Relaxed structures from a DFT study of AlI3 adsorbed on Al-terminated θ-CuAl2(001) precovered with 2.2 dmap per nm²

They can include metastable forms and reference structures, such as a clean host or a free molecule. Learned potentials proposed many of the starting structures, and made any amorphous part.

A slab (Al81C20Cu30H48I3N4O4), relaxed in rev-vdW-DF2 with the first 60 atoms held:
190
Lattice="13.5152 0 0 0 13.5152 0 0 0 27.5" pbc="T T F"
Al 2.275 0.068 6
Al 5.474 0.428 6
Al 13.447 2.275 6
Al 3.131 2.635 6
Al 7.681 2.771 6
Al 10.88 3.131 6
Al 5.338 4.978 6
Al 8.537 5.338 6
Al 13.087 5.474 6
Al 2.771 5.834 6
Al 10.744 7.681 6
Al 0.428 8.041 6
Al 4.978 8.177 6
Al 8.177 8.537 6
Al 2.635 10.384 6
Al 5.834 10.744 6
Al 10.384 10.88 6
Al 0.068 11.24 6
Al 8.041 13.087 6
Al 11.24 13.447 6
Cu 0 0 7.218
Cu 9.461 1.352 7.218
Cu 5.406 2.703 7.218
Cu 1.352 4.055 7.218
Cu 10.812 5.406 7.218
Cu 6.758 6.758 7.218
Cu 2.703 8.109 7.218
Cu 12.164 9.461 7.218
Cu 8.109 10.812 7.218
Cu 4.055 12.164 7.218
Al 3.987 0.924 8.435
Al 7.186 1.284 8.435
Al 11.736 1.419 8.435
Al 1.419 1.779 8.435
Al 9.393 3.627 8.435
Al 12.591 3.987 8.435
Al 3.627 4.122 8.435
Al 6.826 4.482 8.435
Al 1.284 6.33 8.435
Al 4.482 6.69 8.435
Al 9.033 6.826 8.435
Al 12.232 7.186 8.435
Al 6.69 9.033 8.435
Al 9.889 9.393 8.435
Al 0.924 9.529 8.435
Al 4.122 9.889 8.435
Al 12.096 11.736 8.435
Al 1.779 12.096 8.435
Al 6.33 12.232 8.435
Al 9.529 12.591 8.435
Cu 0 0 9.653
Cu 9.461 1.352 9.653
Cu 5.406 2.703 9.653
Cu 1.352 4.055 9.653
Cu 10.812 5.406 9.653
Cu 6.758 6.758 9.653
Cu 2.703 8.109 9.653
Cu 12.164 9.461 9.653
Cu 8.109 10.812 9.653
Cu 4.055 12.164 9.653
Al 3.094 2.574 10.75
Al 8.515 5.269 10.723
Al 5.791 10.703 10.743
Al 10.415 10.945 10.695
Al 5.515 0.429 10.785
Al 13.46 2.252 10.811
Al 7.68 2.706 10.826
Al 10.93 3.099 10.772
Al 5.309 4.987 10.771
Al 13.125 5.487 10.79
Al 2.737 5.839 10.818
Al 10.702 7.729 10.789
Al 0.456 8.024 10.776
Al 4.953 8.185 10.797
Al 8.194 8.567 10.834
Al 2.607 10.404 10.753
Al 8.057 13.107 10.831
Al 11.259 13.443 10.791
Al 2.248 0.022 10.853
Al 0.061 11.25 10.852
Cu 1.354 4.09 12.147
Cu 10.874 5.451 12.119
Cu 6.803 6.83 12.127
Cu 12.235 9.473 12.129
Cu 8.109 10.829 12.124
Cu 9.451 1.337 12.165
Cu 5.503 2.652 12.156
Cu 2.681 8.027 12.154
Cu 4.036 12.212 12.15
Cu 0.013 13.432 12.18
Al 12.459 7.16 12.84
Al 3.704 4.095 12.947
Al 1.065 9.705 12.949
Al 6.362 12.372 12.863
Al 3.84 1.031 12.96
Al 9.411 3.706 12.961
Al 12.555 3.816 12.999
Al 6.908 4.542 13.001
Al 4.543 6.606 13.027
Al 9.092 6.896 12.955
Al 6.452 9.162 12.966
Al 10.02 9.608 13.04
Al 9.805 12.498 12.974
Al 11.738 1.341 13.115
Al 1.348 1.807 13.13
Al 3.96 9.95 13.136
Al 1.848 12.188 13.418
Al 7.412 1.745 13.521
Al 1.789 6.11 13.539
Al 12.292 11.624 13.482
O 6.819 0.042 14.238
O 0.081 6.693 14.238
O 9.535 8.239 14.294
H 8.018 9.299 15.219
O 12.655 11.384 15.202
H 7.836 6.792 15.259
H 11.168 6.945 15.434
H 0.445 0.374 15.538
C 8.851 8.633 15.523
H 11.693 5.252 15.607
H 6.316 11.221 15.56
H 3.933 12.646 15.634
H 2.956 0.625 15.74
N 7.595 2.119 15.707
H 6.226 3.711 15.716
H 8.603 3.977 15.741
N 2.128 5.922 15.733
C 13.304 6.702 15.651
H 8.059 11.602 15.659
N 1.854 12.334 15.69
C 6.768 13.331 15.659
H 5.465 2.119 15.807
H 9.666 2.547 15.809
H 2.551 3.851 15.821
H 3.98 4.915 15.751
H 3.718 7.3 15.77
H 5.857 8.452 15.794
H 10.313 10.202 15.822
H 11.511 0.271 15.911
C 11.878 6.283 15.949
H 2.113 8.044 15.857
H 1.144 10.357 15.935
H 2.924 10.534 15.916
H 5.753 0.077 16.011
H 8.796 0.428 15.998
H 0.457 4.703 16.029
H 6.093 6.019 15.965
H 13.468 7.734 16.02
C 7.06 11.891 16.022
C 8.276 7.341 16.114
C 3.048 13.104 16.098
C 6.318 2.713 16.165
C 8.715 2.97 16.166
C 2.977 4.799 16.183
C 2.715 7.195 16.207
C 0.639 13.035 16.212
C 7.78 0.763 16.269
C 0.769 5.731 16.284
C 1.982 10.979 16.273
C 12.897 12.161 16.337
C 9.835 9.389 16.395
H 9.074 6.722 16.55
C 11.711 13.056 16.714
C 6.196 8.518 16.844
H 10.631 8.725 16.764
H 10.811 12.437 16.85
C 6.439 6.118 17.009
H 11.689 6.342 17.032
H 6.674 9.488 17.016
H 7.022 11.766 17.116
H 7.135 5.303 17.25
N 7.162 7.424 17.151
H 13.058 11.463 17.188
H 3.156 13.096 17.2
H 0.873 13.44 17.217
H 6.294 2.783 17.269
H 8.726 3.025 17.271
H 3.035 4.785 17.288
H 2.777 7.206 17.312
H 9.331 9.834 17.264
H 7.693 0.781 17.372
H 0.774 5.837 17.385
H 2 11.037 17.378
H 5.337 8.423 17.523
H 11.902 0.088 17.651
H 5.59 6.085 17.7
Al 7.665 7.562 19.135
I 9.574 5.915 19.409
I 8.178 9.947 19.826
I 5.577 6.863 20.422

A slab (Al81C20Cu30H48I3N4O4), relaxed in rev-vdW-DF2 with the first 60 atoms held:
190
Lattice="13.5152 0 0 0 13.5152 0 0 0 27.5" pbc="T T F"
Al 2.275 0.068 6
Al 5.474 0.428 6
Al 13.447 2.275 6
Al 3.131 2.635 6
Al 7.681 2.771 6
Al 10.88 3.131 6
Al 5.338 4.978 6
Al 8.537 5.338 6
Al 13.087 5.474 6
Al 2.771 5.834 6
Al 10.744 7.681 6
Al 0.428 8.041 6
Al 4.978 8.177 6
Al 8.177 8.537 6
Al 2.635 10.384 6
Al 5.834 10.744 6
Al 10.384 10.88 6
Al 0.068 11.24 6
Al 8.041 13.087 6
Al 11.24 13.447 6
Cu 0 0 7.218
Cu 9.461 1.352 7.218
Cu 5.406 2.703 7.218
Cu 1.352 4.055 7.218
Cu 10.812 5.406 7.218
Cu 6.758 6.758 7.218
Cu 2.703 8.109 7.218
Cu 12.164 9.461 7.218
Cu 8.109 10.812 7.218
Cu 4.055 12.164 7.218
Al 3.987 0.924 8.435
Al 7.186 1.284 8.435
Al 11.736 1.419 8.435
Al 1.419 1.779 8.435
Al 9.393 3.627 8.435
Al 12.591 3.987 8.435
Al 3.627 4.122 8.435
Al 6.826 4.482 8.435
Al 1.284 6.33 8.435
Al 4.482 6.69 8.435
Al 9.033 6.826 8.435
Al 12.232 7.186 8.435
Al 6.69 9.033 8.435
Al 9.889 9.393 8.435
Al 0.924 9.529 8.435
Al 4.122 9.889 8.435
Al 12.096 11.736 8.435
Al 1.779 12.096 8.435
Al 6.33 12.232 8.435
Al 9.529 12.591 8.435
Cu 0 0 9.653
Cu 9.461 1.352 9.653
Cu 5.406 2.703 9.653
Cu 1.352 4.055 9.653
Cu 10.812 5.406 9.653
Cu 6.758 6.758 9.653
Cu 2.703 8.109 9.653
Cu 12.164 9.461 9.653
Cu 8.109 10.812 9.653
Cu 4.055 12.164 9.653
Al 3.102 2.575 10.746
Al 5.259 4.995 10.723
Al 8.51 5.285 10.74
Al 5.809 10.708 10.733
Al 10.409 10.913 10.714
Al 11.23 13.401 10.708
Al 2.269 0.031 10.837
Al 5.525 0.428 10.768
Al 13.419 2.274 10.828
Al 7.662 2.717 10.827
Al 13.121 5.521 10.758
Al 2.687 5.855 10.835
Al 10.711 7.712 10.823
Al 0.468 8.058 10.813
Al 4.964 8.215 10.777
Al 8.203 8.562 10.843
Al 2.633 10.408 10.766
Al 0.094 11.247 10.808
Al 8.049 13.102 10.809
Al 10.887 3.106 10.851
Cu 5.464 2.669 12.118
Cu 6.8 6.858 12.119
Cu 8.133 10.815 12.12
Cu 4.103 12.194 12.088
Cu 0.016 13.489 12.144
Cu 9.35 1.35 12.189
Cu 1.308 4.09 12.188
Cu 10.852 5.427 12.173
Cu 2.697 8.072 12.164
Cu 12.253 9.451 12.152
Al 3.675 4.093 12.948
Al 4.532 6.588 12.936
Al 12.482 7.121 12.893
Al 6.396 12.338 12.861
Al 3.936 0.974 12.98
Al 11.622 1.194 13.022
Al 1.498 1.768 13.042
Al 9.253 3.723 12.994
Al 12.554 3.876 13.018
Al 6.783 4.592 13.009
Al 9.062 6.86 13.031
Al 6.442 9.178 12.981
Al 1.09 9.818 12.953
Al 9.764 12.505 12.969
Al 10.019 9.57 13.05
Al 3.971 9.989 13.19
Al 12.277 11.673 13.329
Al 1.962 12.352 13.348
Al 7.241 1.762 13.592
Al 1.84 6.121 13.564
O 6.797 13.511 14.242
O 11.983 2.542 14.279
O 0.184 6.785 14.272
O 9.516 8.238 14.3
H 0.996 8.445 15.248
H 7.758 8.927 15.185
H 13.373 1.53 15.45
H 12.044 8.636 15.378
H 5.485 3.686 15.487
H 4.38 6.564 15.511
C 0.378 7.553 15.493
C 8.771 8.598 15.504
H 6.242 11.137 15.516
H 11.134 0.371 15.575
H 4.79 2.046 15.554
C 12.441 2.108 15.609
H 10.406 3.975 15.574
H 9.614 10.605 15.586
C 6.366 13.301 15.613
N 2.335 6.086 15.718
H 3.298 7.983 15.659
H 5.266 13.427 15.657
N 6.917 2.179 15.761
H 3.579 4.394 15.76
H 8.273 6.503 15.775
H 1.854 4.022 15.938
H 7.773 4.102 15.882
H 13.265 4.07 15.855
H 11.267 5.466 15.935
Al 1.987 12.435 15.892
C 5.554 2.707 15.984
C 3.486 6.962 16.014
H 7.838 11.793 16.004
C 12.583 7.996 16.089
C 6.752 11.922 16.097
C 11.381 1.221 16.23
H 8.882 2.756 16.243
C 2.643 4.728 16.22
C 9.467 9.727 16.238
I 12.931 11.569 16.225
H 11.956 7.131 16.341
H 8.147 0.624 16.447
C 7.07 0.859 16.416
H 10.474 1.797 16.439
C 7.862 3.125 16.377
C 10.774 4.59 16.409
C 1.134 6.62 16.412
C 8.669 7.356 16.384
C 12.788 3.296 16.505
H 6.164 8.181 16.483
H 10.45 9.408 16.609
H 0.479 5.776 16.661
H 9.692 7.094 16.69
H 9.914 4.939 16.994
H 6.147 6.474 17.035
H 12.767 8.583 17
H 5.363 2.816 17.067
H 3.663 6.987 17.104
H 8.859 10.024 17.103
I 3.329 10.53 17.113
H 6.453 11.792 17.148
H 11.752 0.815 17.182
H 0.035 2.943 17.218
N 11.664 3.825 17.252
H 2.757 4.739 17.319
H 1.422 7.129 17.349
C 6.449 7.513 17.31
H 6.685 0.895 17.452
I 2.311 0.972 17.523
H 7.649 3.23 17.457
N 7.874 7.597 17.578
H 5.88 7.817 18.201
H 12.55 5.493 18.304
C 12.03 4.524 18.473
H 8.039 5.657 18.489
C 8.247 6.735 18.688
H 9.318 6.848 18.908
H 12.686 3.886 19.082
H 11.121 4.736 19.056
H 7.678 7.023 19.583

A slab (Al81C20Cu30H48I3N4O4), relaxed in rev-vdW-DF2 with the first 60 atoms held:
190
Lattice="13.5152 0 0 0 13.5152 0 0 0 27.5" pbc="T T F"
Al 2.275 0.068 6
Al 5.474 0.428 6
Al 13.447 2.275 6
Al 3.131 2.635 6
Al 7.681 2.771 6
Al 10.88 3.131 6
Al 5.338 4.978 6
Al 8.537 5.338 6
Al 13.087 5.474 6
Al 2.771 5.834 6
Al 10.744 7.681 6
Al 0.428 8.041 6
Al 4.978 8.177 6
Al 8.177 8.537 6
Al 2.635 10.384 6
Al 5.834 10.744 6
Al 10.384 10.88 6
Al 0.068 11.24 6
Al 8.041 13.087 6
Al 11.24 13.447 6
Cu 0 0 7.218
Cu 9.461 1.352 7.218
Cu 5.406 2.703 7.218
Cu 1.352 4.055 7.218
Cu 10.812 5.406 7.218
Cu 6.758 6.758 7.218
Cu 2.703 8.109 7.218
Cu 12.164 9.461 7.218
Cu 8.109 10.812 7.218
Cu 4.055 12.164 7.218
Al 3.987 0.924 8.435
Al 7.186 1.284 8.435
Al 11.736 1.419 8.435
Al 1.419 1.779 8.435
Al 9.393 3.627 8.435
Al 12.591 3.987 8.435
Al 3.627 4.122 8.435
Al 6.826 4.482 8.435
Al 1.284 6.33 8.435
Al 4.482 6.69 8.435
Al 9.033 6.826 8.435
Al 12.232 7.186 8.435
Al 6.69 9.033 8.435
Al 9.889 9.393 8.435
Al 0.924 9.529 8.435
Al 4.122 9.889 8.435
Al 12.096 11.736 8.435
Al 1.779 12.096 8.435
Al 6.33 12.232 8.435
Al 9.529 12.591 8.435
Cu 0 0 9.653
Cu 9.461 1.352 9.653
Cu 5.406 2.703 9.653
Cu 1.352 4.055 9.653
Cu 10.812 5.406 9.653
Cu 6.758 6.758 9.653
Cu 2.703 8.109 9.653
Cu 12.164 9.461 9.653
Cu 8.109 10.812 9.653
Cu 4.055 12.164 9.653
Al 13.414 2.276 10.725
Al 3.091 2.58 10.745
Al 5.254 5.006 10.729
Al 8.514 5.242 10.713
Al 5.791 10.714 10.746
Al 10.426 10.975 10.69
Al 2.257 0.025 10.844
Al 5.502 0.432 10.802
Al 10.88 3.098 10.772
Al 13.117 5.509 10.784
Al 2.69 5.881 10.843
Al 10.696 7.73 10.798
Al 0.46 8.077 10.83
Al 4.958 8.206 10.751
Al 8.194 8.56 10.828
Al 2.616 10.409 10.79
Al 0.078 11.253 10.819
Al 8.037 13.121 10.815
Al 7.68 2.666 10.865
Al 11.289 0.013 10.996
Cu 5.434 2.679 12.117
Cu 1.327 4.123 12.141
Cu 10.863 5.415 12.125
Cu 6.798 6.824 12.088
Cu 8.052 10.798 12.103
Cu 4.038 12.207 12.136
Cu 0.031 13.502 12.12
Cu 2.679 8.115 12.198
Cu 12.213 9.473 12.185
Cu 9.5 1.337 12.315
Al 12.498 3.649 12.892
Al 3.671 4.151 12.929
Al 6.851 4.568 12.94
Al 9.08 6.844 12.947
Al 12.451 7.124 12.854
Al 6.433 9.12 12.936
Al 6.352 12.368 12.91
Al 9.646 12.446 12.935
Al 3.826 1.02 12.978
Al 1.35 1.835 13.044
Al 9.348 3.703 13.022
Al 4.549 6.658 12.993
Al 1.044 9.85 13.024
Al 9.968 9.623 13.096
Al 3.999 10.008 13.232
Al 12.215 11.754 13.319
Al 7.253 1.818 13.548
Al 1.883 12.42 13.515
Al 1.824 6.145 13.569
Al 11.863 1.148 13.724
O 0.103 6.663 14.222
O 6.829 0.076 14.252
O 9.444 8.166 14.258
O 12.059 13.028 14.782
H 7.647 8.697 15.17
H 4.963 3.199 15.327
H 4.869 1.441 15.541
H 11.564 3.914 15.55
H 8.041 6.266 15.508
H 11.472 7.734 15.465
C 8.658 8.344 15.475
H 0.275 3.041 15.553
C 0.017 7.121 15.593
H 4 7.234 15.598
H 0.402 8.157 15.644
H 7.348 11.262 15.574
H 8.753 12.358 15.642
N 6.828 2.295 15.653
N 2.232 6.092 15.741
H 9.525 10.282 15.741
C 6.863 13.361 15.685
H 6.902 4.394 15.779
H 3.962 4.913 15.845
H 2.519 8.203 15.773
N 12.065 1.913 15.946
C 5.368 2.351 15.892
H 2.439 3.98 15.901
H 0.599 1.336 15.959
H 8.469 3.6 15.99
C 7.736 12.183 16.027
H 5.83 13.173 16.025
H 10.213 2.884 16.075
H 11.704 6.072 16.069
C 12.109 7.096 16.093
C 3.025 7.29 16.102
I 4.514 10.54 16.072
Al 2.273 12.073 16.121
H 8.499 1.161 16.181
C 13.485 2.203 16.2
C 11.273 3.107 16.242
C 7.402 3.523 16.225
C 2.939 4.897 16.242
C 8.525 6.999 16.197
C 12.185 12.991 16.213
C 7.406 1.114 16.322
C 9.317 9.389 16.343
H 0.447 5.172 16.359
C 0.899 6.177 16.38
H 9.537 6.624 16.409
H 11.795 10.874 16.368
H 6.049 7.796 16.503
H 13.264 12.925 16.459
H 10.51 0.731 16.67
H 10.381 11.923 16.7
C 11.609 0.774 16.752
H 10.265 9.024 16.762
C 11.464 11.814 16.827
H 5.161 2.465 16.971
H 5.981 6.096 17.061
H 12.072 7.478 17.125
H 7.775 12.038 17.119
H 3.173 7.339 17.196
H 8.655 9.663 17.175
H 0.135 2.466 17.263
H 11.42 3.441 17.288
H 7.248 3.534 17.319
H 2.975 4.909 17.347
C 6.365 7.115 17.305
H 7.184 1.122 17.406
H 0.994 6.504 17.431
N 7.807 7.157 17.453
I 1.003 10.297 17.665
H 11.872 0.899 17.821
I 2.877 0.411 17.929
H 11.693 11.748 17.901
H 5.88 7.449 18.235
H 8.121 5.241 18.393
C 8.294 6.331 18.541
H 9.374 6.49 18.678
H 7.788 6.621 19.474

A slab (Al81C20Cu30H48I3N4O4), relaxed in rev-vdW-DF2 with the first 60 atoms held:
190
Lattice="13.5152 0 0 0 13.5152 0 0 0 27.5" pbc="T T F"
Al 2.275 0.068 6
Al 5.474 0.428 6
Al 13.447 2.275 6
Al 3.131 2.635 6
Al 7.681 2.771 6
Al 10.88 3.131 6
Al 5.338 4.978 6
Al 8.537 5.338 6
Al 13.087 5.474 6
Al 2.771 5.834 6
Al 10.744 7.681 6
Al 0.428 8.041 6
Al 4.978 8.177 6
Al 8.177 8.537 6
Al 2.635 10.384 6
Al 5.834 10.744 6
Al 10.384 10.88 6
Al 0.068 11.24 6
Al 8.041 13.087 6
Al 11.24 13.447 6
Cu 0 0 7.218
Cu 9.461 1.352 7.218
Cu 5.406 2.703 7.218
Cu 1.352 4.055 7.218
Cu 10.812 5.406 7.218
Cu 6.758 6.758 7.218
Cu 2.703 8.109 7.218
Cu 12.164 9.461 7.218
Cu 8.109 10.812 7.218
Cu 4.055 12.164 7.218
Al 3.987 0.924 8.435
Al 7.186 1.284 8.435
Al 11.736 1.419 8.435
Al 1.419 1.779 8.435
Al 9.393 3.627 8.435
Al 12.591 3.987 8.435
Al 3.627 4.122 8.435
Al 6.826 4.482 8.435
Al 1.284 6.33 8.435
Al 4.482 6.69 8.435
Al 9.033 6.826 8.435
Al 12.232 7.186 8.435
Al 6.69 9.033 8.435
Al 9.889 9.393 8.435
Al 0.924 9.529 8.435
Al 4.122 9.889 8.435
Al 12.096 11.736 8.435
Al 1.779 12.096 8.435
Al 6.33 12.232 8.435
Al 9.529 12.591 8.435
Cu 0 0 9.653
Cu 9.461 1.352 9.653
Cu 5.406 2.703 9.653
Cu 1.352 4.055 9.653
Cu 10.812 5.406 9.653
Cu 6.758 6.758 9.653
Cu 2.703 8.109 9.653
Cu 12.164 9.461 9.653
Cu 8.109 10.812 9.653
Cu 4.055 12.164 9.653
Al 8.516 5.269 10.724
Al 5.791 10.704 10.742
Al 10.415 10.945 10.694
Al 5.514 0.43 10.784
Al 13.46 2.253 10.812
Al 3.094 2.575 10.751
Al 7.68 2.706 10.826
Al 10.931 3.1 10.773
Al 5.308 4.987 10.771
Al 13.125 5.487 10.79
Al 2.737 5.84 10.818
Al 10.703 7.73 10.789
Al 0.457 8.024 10.775
Al 4.953 8.185 10.795
Al 8.194 8.568 10.834
Al 2.607 10.404 10.753
Al 8.056 13.107 10.83
Al 11.259 13.444 10.792
Al 2.247 0.022 10.853
Al 0.061 11.25 10.852
Cu 1.354 4.091 12.148
Cu 10.875 5.453 12.121
Cu 6.804 6.83 12.127
Cu 12.236 9.473 12.129
Cu 8.107 10.829 12.123
Cu 9.451 1.338 12.165
Cu 5.504 2.652 12.156
Cu 2.683 8.029 12.152
Cu 4.035 12.213 12.151
Cu 0.012 13.433 12.18
Al 12.462 7.16 12.84
Al 3.705 4.095 12.949
Al 1.065 9.707 12.949
Al 6.361 12.372 12.862
Al 3.84 1.032 12.961
Al 9.413 3.707 12.964
Al 12.556 3.82 13.003
Al 6.91 4.542 13
Al 4.544 6.606 13.024
Al 9.094 6.899 12.956
Al 6.45 9.162 12.966
Al 10.021 9.612 13.038
Al 9.802 12.499 12.974
Al 11.739 1.344 13.114
Al 1.347 1.808 13.13
Al 3.959 9.952 13.137
Al 1.846 12.19 13.419
Al 7.414 1.745 13.521
Al 1.795 6.113 13.54
Al 12.29 11.625 13.481
O 6.819 0.041 14.235
O 0.089 6.697 14.237
O 9.536 8.245 14.293
H 7.997 9.288 15.2
O 12.648 11.384 15.202
H 7.859 6.781 15.274
H 11.191 7.013 15.446
H 0.434 0.375 15.539
C 8.842 8.642 15.514
H 11.691 5.314 15.641
H 6.236 11.242 15.567
H 3.922 12.65 15.642
H 2.945 0.629 15.743
N 7.596 2.118 15.71
H 6.254 3.732 15.707
H 8.634 3.959 15.744
N 2.139 5.937 15.735
C 13.323 6.741 15.651
H 7.985 11.585 15.696
N 1.845 12.337 15.694
C 6.734 13.343 15.656
H 5.465 2.155 15.809
H 9.674 2.511 15.813
H 2.536 3.861 15.832
H 3.978 4.907 15.752
H 3.748 7.294 15.758
H 2.154 8.06 15.849
H 5.87 8.473 15.816
H 10.267 10.245 15.796
H 11.499 0.269 15.909
H 1.137 10.358 15.938
H 2.917 10.539 15.923
H 5.718 0.115 15.985
H 8.766 0.408 16.019
H 6.096 6.038 15.969
C 11.894 6.348 15.966
H 13.505 7.777 15.998
C 6.986 11.9 16.036
H 0.455 4.741 16.057
C 8.29 7.348 16.121
C 3.036 13.109 16.103
C 6.328 2.735 16.163
C 8.729 2.949 16.169
C 2.975 4.805 16.188
C 2.746 7.204 16.2
C 0.628 13.037 16.213
C 7.753 0.759 16.277
C 0.78 5.769 16.295
C 1.974 10.983 16.277
C 12.887 12.161 16.337
C 9.808 9.43 16.379
H 9.099 6.746 16.563
C 11.699 13.055 16.713
H 10.618 8.789 16.758
H 10.8 12.436 16.849
C 6.217 8.532 16.863
C 6.447 6.128 17.012
H 11.713 6.426 17.049
H 6.702 9.496 17.039
H 6.923 11.786 17.131
H 7.139 5.309 17.245
N 7.177 7.429 17.16
H 9.293 9.874 17.242
H 13.048 11.464 17.188
H 3.142 13.102 17.206
H 0.86 13.443 17.218
H 6.305 2.813 17.267
H 8.74 3.005 17.273
H 3.038 4.796 17.293
H 2.814 7.22 17.305
H 7.653 0.783 17.38
H 0.792 5.891 17.395
H 1.99 11.041 17.382
H 5.361 8.438 17.548
H 11.89 0.089 17.649
H 5.6 6.096 17.707
Al 7.689 7.549 19.144
I 9.574 5.872 19.399
I 8.241 9.921 19.85
I 5.593 6.87 20.43

A slab (Al81C20Cu30H48I3N4O4), relaxed in rev-vdW-DF2 with the first 60 atoms held:
190
Lattice="13.5152 0 0 0 13.5152 0 0 0 27.5" pbc="T T F"
Al 2.275 0.068 6
Al 5.474 0.428 6
Al 13.447 2.275 6
Al 3.131 2.635 6
Al 7.681 2.771 6
Al 10.88 3.131 6
Al 5.338 4.978 6
Al 8.537 5.338 6
Al 13.087 5.474 6
Al 2.771 5.834 6
Al 10.744 7.681 6
Al 0.428 8.041 6
Al 4.978 8.177 6
Al 8.177 8.537 6
Al 2.635 10.384 6
Al 5.834 10.744 6
Al 10.384 10.88 6
Al 0.068 11.24 6
Al 8.041 13.087 6
Al 11.24 13.447 6
Cu 0 0 7.218
Cu 9.461 1.352 7.218
Cu 5.406 2.703 7.218
Cu 1.352 4.055 7.218
Cu 10.812 5.406 7.218
Cu 6.758 6.758 7.218
Cu 2.703 8.109 7.218
Cu 12.164 9.461 7.218
Cu 8.109 10.812 7.218
Cu 4.055 12.164 7.218
Al 3.987 0.924 8.435
Al 7.186 1.284 8.435
Al 11.736 1.419 8.435
Al 1.419 1.779 8.435
Al 9.393 3.627 8.435
Al 12.591 3.987 8.435
Al 3.627 4.122 8.435
Al 6.826 4.482 8.435
Al 1.284 6.33 8.435
Al 4.482 6.69 8.435
Al 9.033 6.826 8.435
Al 12.232 7.186 8.435
Al 6.69 9.033 8.435
Al 9.889 9.393 8.435
Al 0.924 9.529 8.435
Al 4.122 9.889 8.435
Al 12.096 11.736 8.435
Al 1.779 12.096 8.435
Al 6.33 12.232 8.435
Al 9.529 12.591 8.435
Cu 0 0 9.653
Cu 9.461 1.352 9.653
Cu 5.406 2.703 9.653
Cu 1.352 4.055 9.653
Cu 10.812 5.406 9.653
Cu 6.758 6.758 9.653
Cu 2.703 8.109 9.653
Cu 12.164 9.461 9.653
Cu 8.109 10.812 9.653
Cu 4.055 12.164 9.653
Al 8.517 5.261 10.716
Al 2.604 10.422 10.721
Al 5.802 10.712 10.73
Al 10.418 10.947 10.707
Al 2.239 0.044 10.842
Al 5.506 0.434 10.804
Al 13.441 2.272 10.797
Al 3.089 2.603 10.767
Al 7.674 2.699 10.841
Al 10.935 3.11 10.802
Al 5.288 4.976 10.755
Al 13.119 5.479 10.814
Al 2.711 5.85 10.831
Al 10.722 7.712 10.814
Al 0.454 8.022 10.783
Al 4.972 8.211 10.77
Al 8.212 8.559 10.839
Al 0.047 11.258 10.836
Al 8.052 13.105 10.838
Al 11.256 13.461 10.802
Cu 10.907 5.435 12.137
Cu 6.82 6.836 12.117
Cu 2.713 8.075 12.13
Cu 12.235 9.451 12.121
Cu 8.12 10.822 12.122
Cu 4.013 12.249 12.149
Cu 9.432 1.342 12.179
Cu 5.485 2.661 12.165
Cu 1.327 4.142 12.196
Cu 13.514 13.439 12.164
Al 4.556 6.587 12.928
Al 12.495 7.15 12.906
Al 1.102 9.801 12.897
Al 6.343 12.318 12.87
Al 3.79 1.061 12.964
Al 9.395 3.708 12.98
Al 3.685 4.098 12.998
Al 6.904 4.547 12.991
Al 9.095 6.806 12.994
Al 6.469 9.161 12.982
Al 9.993 9.547 13.041
Al 9.795 12.506 12.983
Al 11.754 1.403 13.083
Al 1.278 1.838 13.132
Al 3.995 9.993 13.091
Al 12.572 3.885 13.193
Al 12.263 11.599 13.433
Al 7.372 1.712 13.55
Al 1.832 12.297 13.48
Al 1.875 6.188 13.586
O 6.783 13.506 14.219
O 0.217 6.867 14.273
O 9.52 8.163 14.259
O 12.719 11.203 15.095
H 1.008 8.556 15.171
H 7.718 8.628 15.181
H 4.423 7.024 15.449
H 12.117 8.842 15.375
C 0.402 7.672 15.473
H 3.2 8.315 15.546
C 8.755 8.367 15.486
H 0.118 0.273 15.565
H 8.316 6.25 15.593
H 5.796 11.326 15.571
C 6.505 13.378 15.632
N 7.516 2.083 15.693
H 9.623 2.257 15.713
H 8.739 3.81 15.71
H 6.386 3.864 15.743
N 2.435 6.338 15.725
H 9.427 10.414 15.661
N 1.769 12.482 15.705
H 3.748 13.186 15.729
H 5.5 0.282 15.813
H 2.509 0.955 15.825
H 5.404 2.387 15.848
H 3.818 4.744 15.806
H 1.424 10.41 15.943
H 7.538 11.502 15.906
I 11.89 4.409 16.043
C 3.498 7.34 15.956
H 3.142 10.901 15.962
H 8.539 0.301 16.14
C 8.748 2.789 16.112
H 2.112 4.274 16.103
C 12.615 8.149 16.066
C 6.548 11.938 16.098
H 11.202 13.282 16.052
C 6.342 2.854 16.176
C 0.441 12.96 16.221
C 2.781 13.462 16.166
C 7.538 0.732 16.311
C 2.876 5.041 16.291
C 8.761 7.045 16.253
H 11.961 7.299 16.303
C 9.346 9.509 16.285
C 2.129 11.172 16.294
C 12.862 11.898 16.303
C 1.198 6.793 16.414
H 9.81 6.757 16.428
H 0.595 5.911 16.673
H 10.346 9.252 16.66
H 6.349 8.069 16.775
C 11.551 12.529 16.776
H 6.225 6.286 16.906
H 10.784 11.749 16.871
H 3.697 7.428 17.04
H 12.819 8.704 16.997
H 13.161 11.159 17.079
H 8.821 2.823 17.212
H 8.706 9.725 17.152
H 6.34 11.886 17.178
H 0.597 13.385 17.231
H 6.363 2.926 17.278
H 1.451 7.326 17.347
H 2.846 13.458 17.269
H 7.37 0.805 17.4
H 3.026 5.127 17.38
C 6.642 7.203 17.389
H 2.111 11.23 17.398
N 8.084 7.131 17.534
H 11.67 13.024 17.752
Al 12.481 2.387 17.903
H 8.122 5.051 18.066
C 8.466 6.045 18.429
H 6.174 7.31 18.379
H 9.558 6.003 18.534
I 1.294 2.957 19.045
H 8.026 6.213 19.423
I 10.573 2.702 19.703
